Simulation summary

Al(001) on TiB(210) (FeB structure) was studied in r2SCAN+rVV10, where its separation between the metal and substrate slabs equals 1.69 Å. Mo (110) on top of TiO2 (101) (anatase type) was studied in r2SCAN+rVV10 (remark: this method failed a lab check: a work of adhesion's change between two substrates), where its ideal work of separation equals 1.83 J/m^2, its adhesion energy W_ad (capped at twice the metal's surface energy) equals 1.83 J/m^2 and its θ_c equals 117 °. NaHoS2 (0001)/Mg2Si (111) was studied in r2SCAN+rVV10, where its ideal work of separation equals 0.51 J/m^2, its shortest interatomic distance across the interface equals 2.75 Å and its interface dipole potential equals -2.15 eV. tetragonal MoO2 (100)/AlN (11-20) was studied in r2SCAN+rVV10, where its shortest interatomic distance across the interface equals 1.75 Å and its interface dipole potential equals 1.70 eV. Within r2SCAN with HSE06 band edges, Ir3Mo on a-SiO2 (remark: a learned potential made the glass; doubtful) is found to have a barrier height Φ_Bp of 4.525 eV. a hexagonal GaN (0001)A/WSe2 (0001) heterostructure was studied in r2SCAN+rVV10 with HSE06 band edges, where its valence-band edge of GaN above that of WSe2 equals -0.40 eV and its conduction-band edge of GaN above that of WSe2 equals 1.38 eV. InAs/In0.625Ga0.375As0.375Sb0.625 on InAs0.8125Sb0.1875(001) was studied in HSE06 + SOC, where its conduction-band edge of In0.625Ga0.375As0.375Sb0.625 above that of InAs equals 0.385 eV, its valence-band edge of InAs above that of In0.625Ga0.375As0.375Sb0.625 equals -0.374 eV, its calculated band gap of InAs equals 0.169 eV and its calculated band gap of In0.625Ga0.375As0.375Sb0.625 equals 0.180 eV. Within r2SCAN+rVV10 with HSE06 band edges, a film of ScB12 (100) on AlGa3N4 (010) [wurtzite (11-20)] (remark: this method failed a lab check: a barrier's change between two metals on one substrate) is found to have a barrier height Φ_Bn of 1.40 eV and a barrier height Φ_Bp of 2.33 eV. Within r2SCAN+rVV10, R-3c Zr3O(0001) on C2/c Ta2O5(100) is found to have a shortest interatomic distance across the interface of 2.09 Å and an interface dipole potential of 0.07 eV. Within r2SCAN with HSE06 band edges, Zr2Si on InAlAs2(001) (remark: this method failed its lab check) is found to have a barrier height Φ_Bn of 0.40 eV and a barrier height Φ_Bp of 0.96 eV. Within r2SCAN+rVV10, HoAs (100)/GaAs (100) is found to have a shortest interatomic distance across the interface of 2.83 Å and an interface dipole potential of -0.82 eV. Within r2SCAN+rVV10, Nb (110)/FeSe2 (101) is found to have a shortest interatomic distance across the interface of 2.48 Å and an interface dipole potential of 0.04 eV. Within r2SCAN+rVV10, HfSi (110)/AgAuF4 (110) (remark: this method failed a lab check: work of separation) is found to have an ideal work of separation of 4.18 J/m^2. Within r²SCAN, largely disordered BeSc on a-Al2O3, with 2 O/nm² at the interface (remark: a learned potential made the glass; this method failed its lab check) is found to have an effective gate work function φ_m,eff of 3.333 eV. the NbIr/InAs (110) interface was studied in r2SCAN with HSE06 band edges (remark: this method failed its lab check), where its barrier height Φ_Bn equals -0.46 eV and its barrier height Φ_Bp equals 0.71 eV. P-6m2 TaN(11-20) on P-3m1 ZrS2(0001) was studied in r2SCAN+rVV10, where its shortest interatomic distance across the interface equals 2.44 Å and its interface dipole potential equals -0.73 eV. Measurements on Ni on HfO2 find a Schottky barrier for electrons of 3.4 eV (ALD film on (100) Si, internal photoemission). Ni (111) on top of HfO2 (210) (polar orthorhombic hafnia type) was studied in r2SCAN+rVV10 with HSE06 band edges, where its barrier height Φ_Bn equals 2.65 eV. Within r2SCAN+rVV10 with HSE06 band edges, Fm-3m Co2FeAl(111) on R-3m RbDyO2(0001) (remark: this method failed a lab check: a barrier's change between two metals on one substrate; 4f levels left out) is found to have a barrier height Φ_Bn of 4.31 eV and a barrier height Φ_Bp of 0.72 eV. CrSi on InGaP2(001) was studied in r2SCAN with HSE06 band edges (remark: this method failed a lab check: a barrier's change between two contacts on one III–V crystal; this method failed a lab check: a barrier's change between two nitrides or other such compounds on Si or Ge), where its barrier height Φ_Bn equals 0.81 eV and its barrier height Φ_Bp equals 0.92 eV. Within r2SCAN with HSE06 band edges, the TiNi2Ga/ZnO (000-1) interface (remark: this method failed its lab check) is found to have a barrier height Φ_Bn of 0.97 eV and a barrier height Φ_Bp of 1.53 eV. Pm-3m CuAu3(110) on Pbam Bi2Al4O9(010) was studied in r2SCAN+rVV10, where its shortest interatomic distance across the interface equals 2.02 Å and its interface dipole potential equals 1.23 eV. a BaWO4 (001)/NiO (100) heterostructure was studied in r2SCAN+rVV10 with HSE06 band edges, where its valence-band edge of BaWO4 above that of NiO equals -2.26 eV and its conduction-band edge of BaWO4 above that of NiO equals -0.68 eV. Within r2SCAN with HSE06 band edges, crystalline V3NbC4 on a-HfO2 (remark: a learned potential made the glass; doubtful) is found to have a barrier height Φ_Bp of 3.47 eV. Within r²SCAN, crystalline Hf3AlC4 on a-ZrO2 (remark: a learned potential made the glass; this method failed its lab check) is found to have an effective gate work function φ_m,eff of 4.625 eV.